the decomposition of surface-bound CHCH2CHC to surface-bound CCH2CHC and hydrogen adatom on Ir(211) was studied in rev-vdW-DF2 (remark: this method missed its lab check), where its activation barrier relative to the adsorbed reactant equals 0.27 eV.
Within r2SCAN + SOC, SrAuSi3 [I4mm] (r2SCAN structure) is found to have a Sharvin conductance per unit area through the (001) plane of 0.171 ×10¹⁵ S/m², a Sharvin conductance per unit area through the (100) plane of 0.449 ×10¹⁵ S/m², a Sharvin conductance per unit area through the (110) plane of 0.461 ×10¹⁵ S/m², a Sharvin conductance per unit area through the (101) plane of 0.422 ×10¹⁵ S/m² and a Sharvin conductance per unit area through the (111) plane of 0.445 ×10¹⁵ S/m².
the elementary step *BO → *B + *O on Ru(10-15) was studied in rev-vdW-DF2 (remark: the barrier may be too low, as DFT didn't follow the whole path), where its d(B–O) at the transition state for the bond being cleaved equals 2.32 Å, its TS imaginary mode frequency with a frozen slab (absolute value) equals 204 cm⁻¹, its net Bader charge of the adsorbate at the transition state equals -0.72 e and its ZPE(TS) − ZPE(reactant state) equals -0.03 eV.
Within HSE06 ΔSCF on r2SCAN geometries, an O atom (neighbours Ga at 1.88 Å (which has 3 O), Ga at 2.03 Å (5 O), Zn at 2.18 Å (3 O), In at 2.23 Å (5 O); 2.46 Å from the defect) at an O vacancy holding one H (charge -1; as H on metal; the missing O was bonded to 2 Ga and 1 Zn; nearest metals Ga at 1.7 Å, Ga at 1.9 Å, Zn at 2.4 Å, Ga at 2.6 Å and Ga at 3.7 Å) in amorphous 2:1:1 indium-gallium-zinc oxide (remark: not checked against measurements; a learned potential made the glass; the structure isn't a minimum in HSE06; metals trap two of the electrons, and in HSE06 such forms are almost never as stable as charge +1; without the cell's charged background, about 0.2 eV higher per unit of positive charge) is found to have a core-electron binding energy shift ΔCEBE of O 1s from the O mean in the defect-free film of 0.64 eV.